Computed values

When the (112̄0) facet of Ti-Ta-W compound TiTaW (P3m1) (11.3 Å film) is calculated with r²SCAN, the work function is 4.73 eV.

We ran r²SCAN on the (100) facet of calcium rhodium germanide (CaRh₂Ge₂) (I4/mmm) (8.2 Å film) and found that its work function is 4.16 eV.

We ran HSE03 on the (10-10) surface of HfCu2Al (P63/mmc) (10.8 Å film) and found that its work function is 3.76 eV.

We ran HSE06 on the (110) surface of NbW2Mo4 (Fmmm) (3.9 Å film) and found that its work function is 4.12 eV.

When a (001) film of Au-Ag-In compound Au₆Ag₅In (about 12 Å thick ({110} on the underlying tetragonal axes), with Pd for the outermost Au) is calculated with HSE06, the work function is 4.39 eV.

We ran LDA on a (001) film of Au-Cu compound Au₂Cu₃ (about 15 Å thick, with Pd for the outermost Au) and found that its work function is 4.93 eV.

We ran r²SCAN on the (112̄0) facet of palladium(II) selenide (R3m) (21.2 Å film) and found that its work function is 5.25 eV.

We ran PBEsol on the (100) facet of Ca-Ga-Al compound CaGa₃Al (I4mm) (10.8 Å film) and found that its work function is 3.94 eV.

When the (100) facet of Nb-W-Mo compound NbWMo₂ (Immm) (7.9 Å film) is calculated with HSE06, the work function is 3.94 eV.

We ran HSEsol on the (100) facet of calcium palladium silver silicide (CaPdAgSi₂) (I4̄m2) (4.2 Å film) and found that its work function is 3.65 eV.

We ran vdW-DF on the (110) facet of Sc-Rh-In compound Sc₄Rh₅In (P4/mmm) (9.1 Å film) and found that its work function is 3.71 eV.

We ran MS1 on the (101̄0) facet of Mo-Co compound MoCo₂ (P6₃/mmc) (12.0 Å film) (remark: doubtful) and found that its work function is 4.54 eV.

When the (110) facet of indium antimonide (P4₂/mnm) (8.4 Å film) is calculated with GAM, the work function is 4.53 eV. As measured, InSb (F-43m) has a work function of 4.75 eV (single crystal, (110) face, n-type).

When the (112̄0) facet of Ca-Mg-Au compound CaMgAu₂ (R3̄m) (11.6 Å film) is calculated with HSEsol, the work function is 3.59 eV.

When the (010) facet of Ta-W-Mo compound Ta₃W₂Mo₂ (P1̄) (17.9 Å film) is calculated with r²SCAN (remark: doubtful: a label or description may not fit the structure that was computed), the work function is 4.37 eV.

We ran optB88-vdW on the (001) surface of Y2Pt6Al (C2/m) (18.0 Å film) and found that its work function is 5.09 eV.

We ran optPBE-vdW on the (100) facet of strontium magnesium germanide (SrMgGe) (Pnma) (3.9 Å film) (remark: doubtful) and found that its work function is 3.21 eV.

We ran PBEsol on a (101) film of YAuBi2 (about 8 Å thick ({112} on the underlying tetragonal axes)) and found that its work function is 4.18 eV.

When the (100) facet of layered perovskite distrontium ruthenate (I4/mmm) (7.7 Å film) is calculated with HSE06, the work function is 3.63 eV.

We ran PBEsol on the (100) facet of Fe-Co-Pt compound FeCoPt (Imm2) (3.9 Å film) and found that its work function is 4.80 eV.

When phosphorus substituting for sulfur (site 1 of 3) in a sheet of In₂Ga₂S₃Te₃ (1 in 6) is calculated with HSE06 (remark: doubtful), the work function is 5.98 eV.

When the (110) facet of Co-Pt-Zn compound Co₄Pt₅Zn (P4/mmm) (7.6 Å film) is calculated with r2SCAN+rVV10, the work function is 5.10 eV.

When the (110) facet of Y₂SbTe (P4/mmm) (18.3 Å film) is calculated with TM (remark: doubtful), the work function is 3.30 eV.

When the (010) facet of hafnium zirconium cobalt silicide (HfZrCoSi₂) (C2/m) (3.8 Å film) is calculated with BEEF-vdW, the work function is 4.46 eV.

When a sheet of V2MoTe6 (C2/m) (2 layers) is calculated with TASK, the work function is 4.51 eV.

We ran PBEsol on a (10-10) film of Fe-Ga compound Fe₃Ga (about 13 Å thick) and found that its work function is 4.76 eV.

We ran HSE06 on a (100) film of Ca-Zn-Ga-Al compound CaZn₂GaAl (about 10 Å thick ({100} on the underlying tetragonal axes), with Sn for the outermost Al) and found that its work function is 4.02 eV.

When a (110) film of Ta5Nb4Pt (about 9 Å thick ({110} on the underlying cubic axes), with Hf for the outermost Nb) is calculated with HSE06, the work function is 4.59 eV.

We ran r²SCAN on the (010) facet of Ca-Pt-Ag compound Ca₆Pt₅Ag (Cmmm) (7.3 Å film) (remark: doubtful) and found that its work function is 3.00 eV.

When a (110) film of La2AgCu (about 8 Å thick, with Li for the outermost Ag) is calculated with r²SCAN, the work function is 3.07 eV.

We ran PBEsol on a (100) film of dihafnium silicide (about 10 Å thick, with Zr for the outermost Hf) and found that its work function is 2.89 eV.

We ran r2SCAN+SOC on the (001) facet of rubidium copper telluride (RbCuTe₃) (C2/c) (11.5 Å film) and found that its work function is 4.86 eV.